beta-Ti3Au, vanadium incorporated on the Au sublattice, 1 in 8 by r2SCAN -> substitution energy 2.25 eV